Calculated properties

CHC(O)O adsorbed on Ru(10-11) by r²SCAN+rVV10//rev-vdW-DF2 (remark: the same calculation in rev-vdW-DF2 missed its lab check) → ΔE_f (vs. CH₄(g), H₂O(g), H₂(g)) 2.32 eV
Ge-H cleavage in GeH(GeH₃)F-H by F⁻ (Ge cluster model, aqueous), 3 extra explicit H2O, [etchant] = 1 M, associative pathway by LC-ωPBE-D3(BJ)/SMD//B3LYP-D4 (remark: this method missed its lab check; no saddle was found, so a constrained structure stands in for it; in ωB97M-V/SMD it lies below a neighboring minimum, so is no barrier from that side) → activation free energy from the separated reactants to the first transition state (Ge–F bond formation) at 25 °C 34.2 kJ mol⁻¹
gas-phase reaction Ir(EtCp)(CO)2 + H2 → IrH(CO)2 + EtCpH by r²SCAN-D4//PBE0-D3(BJ) (remark: not checked against measurements) → ΔH(298 K) of reaction 202.5 kJ mol⁻¹
reaction N2* → 2 N* on Ni-terminated δ-Ni2Si(100) (axes b < a < c) by rev-vdW-DF2 (remark: a much lower path may exist) → N–N distance at the transition state (breaking bond) 1.95 Å, TS imaginary mode frequency with a frozen slab (absolute value) 276 cm^-1, net Bader charge on the adsorbate in the activated complex -2.35 e, zero-point energy correction to the forward activation energy -0.05 eV
elementary step W((CH₃)₃CN)(ads) → W(ads) + (CH₃)₃CN(ads) on the W(110) surface by RPBE//rev-vdW-DF2 (remark: a bond is so stretched that an adsorbate may be little more than its pieces; a ligand is bound by another atom than usual; the saddle has no imaginary mode on a rigid slab; the path may not begin at the reactant's pose) → activation barrier relative to the adsorbed reactant 0.81 eV
InGaZnO₄ (amorphous), In atom (bonded to 5 O; 3.79 Å from the defect) at an O vacancy holding two H (charge 0; as one H on metal and a hydroxyl; the missing O was bonded to 3 In; nearest metals In at 2.0 Å, In at 2.1 Å, In at 2.3 Å, Zn at 3.0 Å and Zn at 3.2 Å) by r2SCAN (remark: such values missed their lab check, which had only other elements; a learned potential made the glass; it may ionize in a larger cell; includes a lasting rearrangement of the glass) → ¹¹⁵In nuclear quadrupole coupling constant (C_Q) 380 MHz, EFG asymmetry parameter η 0.50
clean Cu(111), reaction C6H13S* → C6H12 + SH* at a full inhibitor layer of hexanethiol (bound by HexSH → C6H13S* + ½ H2; 6.1 per nm²), 1.48 nm² supercell by r²SCAN+rVV10 (remark: this method missed its lab check on layers' densities and losses) → reaction energy with products at infinite separation 1.81 eV
step NH* + O* → OH* + N* on the (111) facet of Mo by rev-vdW-DF2 → N-H separation at the saddle point for the dissociating bond 1.28 Å, transition-state H–O distance for the bond being formed 1.29 Å, TS imaginary mode frequency with a frozen slab (absolute value) 1389 cm^-1, net Bader charge on the adsorbate in the activated complex -1.95 e, zero-point energy correction to the forward activation energy -0.12 eV
isolated slab with 6 metal-atom layers built from bulk ferroelectric Pca21 HfO₂ in the (001) orientation, polar axis along c, 1×2 cell, F⁻ adsorption on the positive face and F-for-O substitution on the negative face, 1 of each per 52 Å² cell by r²SCAN+rVV10 (remark: not checked against measurements; the k-mesh can miss a band edge) → IP of the P+ surface 7.72 eV, IP (P⁻ surface) 7.97 eV, electron affinity E_vac − E_C on the side with positive bound polarization charge 3.90 eV, electron affinity of the negative polar surface 4.14 eV, calculated energy band gap (counting any surface states) 3.83 eV
Si(100)-2×1 surface with one NH₂ and one H per dimer and all NH₂ groups aligned on one side of the row, reaction N-H* + SiH(NMe2)3 → N-SiH(NMe2)2* + HNMe2 (first ligand exchange), 1.18 nm² supercell by transition-state theory on HSE06-D3(BJ)//r²SCAN+rVV10 with a ωB97M-V cluster correction (remark: r2SCAN+rVV10 missed its lab check on barriers) → log10 k for the surface reaction of the adsorbed reactant (k in s⁻¹, 100 °C) -5.3, log10 k for the surface reaction of the adsorbed reactant (k in s⁻¹, 200 °C) -1.7, log10 k for the surface reaction of the adsorbed reactant (k in s⁻¹, 300 °C) 0.6, log10 k for the surface reaction of the adsorbed reactant (k in s⁻¹, 400 °C) 2.3
isolated Ir adatom on Ir(111) with in-surface Sn at a concentration of 1/4 ML by r²SCAN+rVV10 (remark: not checked against measurements; the added element's arrangement is assumed) → adatom migration barrier for hopping in the most favourable direction 0.558 eV, activation energy for adatom exchange with a surface atom 0.615 eV
Pb₂Bi₂Te₅ (space group P3̄m1), structure optimized with r2SCAN by HSE06 (remark: without dispersion, so weakly bound layers or chains may lie too far apart; its Fermi surface is small, so slight doping could change this greatly; it has a gap, or nearly one, in some functional, so may be no metal; this method found a gap on its coarse mesh, which may be false) → resistivity–mean free path product for transport along a, constant-λ approximation 379 ×10⁻¹⁶ Ω m², product of bulk resistivity and electron mean free path for current along c, with constant mean free path 1050 ×10⁻¹⁶ Ω m², ratio λ/⟨σ⟩ of mean free path to direction-averaged conductivity (constant λ) 482 ×10⁻¹⁶ Ω m²